crystal, space group, case, functional, remark, result
clean RuAl(110), -, "ordered monolayer of the thiol C2H6S (R-SH → RS* + ½ H2, R = ethyl)", BEEF-vdW on rev-vdW-DF2 geometries, "not checked against measurements; r2SCAN+rVV10's magnetism here may be an artefact; a small difference, which magnifies errors", "reaction energy per added molecule (on going from 3.19 to 3.99 per nm², negative if favourable) -2.2 eV; reaction energy per added molecule (on going from 3.99 to 5.32 per nm², negative if favourable) -1.2 eV"
clean GaAs(110), -, "etch step PF3(g) → F (on 1 Ga) + PF2 (on 1 As) (PF3 breaking its P-F bond), 1.35 nm² cell", HSE06-D3(BJ)//r²SCAN+rVV10, not checked against measurements, activation barrier (from the adsorbed state) 0.75 eV; transition-state energy (relative to the separated reactants) 0.18 eV; reverse barrier 0.31 eV; overall barrier (largest rise from any state to a later one) 0.75 eV
Al3Pt2, P-3m1, "O_i, having pushed one Pt off its site", DFT (r2SCAN), -, distance from the O defect atom to the nearest Pt site of the perfect lattice 1.38 Å
a-SiO2 after densification, -, "reaction Si-O + NH3 → Si-NH2 + H-O of one molecule with one Si-O bond, at one 1.65 Å bond picked for a low transition state, with the attacked Si bonded to 4 O, and the leaving O to 2 Si at an angle of 123° to the bond, at the transition state", r²SCAN+rVV10, the glass is a bond-switching model, imaginary wavenumber with the rest of the glass held still 208 cm-1; distance from the attacked Si to the leaving O 2.51 Å; distance from the attacked Si to the molecule's N 1.80 Å; distance from the molecule's N to the transferred H 1.12 Å; distance from the leaving O to the transferred H 1.37 Å
C on O's site with added H near the interface of amorphous HfO2 on amorphous InGaZnO4, -, 6.7 Å into the amorphous InGaZnO4 from interface 1, hybrid DFT (HSE06), one site in one model; the passivant doesn't stay bonded at the defect; this method missed its lab check, isotropic C-13 hyperfine coupling of the atom with the most spin (charge state +2) 49.1 MHz
phosphosilicate glass (PSG) with P:Si = 1:8 (Si32P4O74 model), -, "reaction P=O + HCl → P(Cl)-OH of one molecule with one P=O bond, at the bond with the lowest transition state found", rev-vdW-DF2 on r²SCAN+rVV10 geometries, "barely checked against measurements; the glass is a bond-switching model; probably about 0.2 eV too low, to judge by coupled cluster on molecules", activation barrier (from the molecule's lowest state beside the bond) 0.94 eV
bare Mo(110), -, "surface Mo atom (bonded to 10 Mo, and to O of the adsorbate; level with the adsorbate-free surface's top heavy atom) beside intact adsorbed 2,2,6,6-tetramethyl-3,5-heptanedione (enol), coverage 0.65 per nm²", r²SCAN on r²SCAN+rVV10 geometries, -, "Bader charge of Mo (ground state) 0.26 e; Bader charge of Mo (with the core hole, counting its charge) -0.19 e"
reaction 3/4 ZrSi2(s) + SiHCl3(g) → 5/2 Si(s) + 3/4 ZrCl4(g) + 1/2 H2(g), -, -, RPBE//rev-vdW-DF2, "this method missed its lab check, putting depositions too far uphill", electronic reaction energy -0.57 eV; reaction free energy with each gas at 1 bar (200 °C) -0.73 eV; reaction free energy with each gas at 1 bar (300 °C) -0.76 eV; reaction free energy with each gas at 1 bar (400 °C) -0.80 eV
amorphous In-Ga-O with In:Ga = 2:1, -, "In atom (bonded to 6 O at 2.08 to 2.52 Å), defect-free, quenched sample 4", DFT (r2SCAN), "such values missed their lab check, which had only other elements; a learned potential made the glass", quadrupole coupling C_Q of ¹¹⁵In 306 MHz; field-gradient asymmetry η 0.38
polar Pca2_1 ZrO2(111) slab between the (0001) faces of two ruthenium electrodes shorted together, -, "10 cation planes thick, hcp Ru strained to fit the film, abrupt single-domain model, polarization counted from cubic fluorite, planes counted from the interface that the polarization points away from", r²SCAN+rVV10, not checked against measurements, mean cation Bader charge in cation plane 7 2.68 e; mean cation Bader charge in cation plane 8 2.68 e; mean cation Bader charge in cation plane 9 2.68 e; mean cation Bader charge in cation plane 10 2.52 e
wurtzite AlN, P6_3mc, "Li_Al-Ti_Al, charge +1, spin 1, about C1 symmetry, nucleus: Ti with 4 N at 1.84 to 1.94 Å, part of the defect, 5.0 Å from the atom with the most spin", hybrid DFT (HSE06), "not checked against measurements; the ground state is unsure; the sign means little, as η is near 1", quadrupole coupling eQVzz/h of ⁴⁷Ti 20.1 MHz; field-gradient asymmetry η 1
CuAu-type In0.5Ga0.5As, -, "C_As-H_i, In and Ga in alternate (001) planes (the real alloy is mostly random), charge 0, Cs symmetry, local vibrational mode: the 6th highest of 6", DFT (r2SCAN), the structure may be metastable in r2SCAN, isotope shift of the harmonic wavenumber (D in place of the defect's H) -13.8 cm-1; harmonic H/D wavenumber ratio (D in place of the defect's H) 1.036; isotope shift of the harmonic wavenumber (¹³C in place of ¹²C at the defect's C) -13.0 cm-1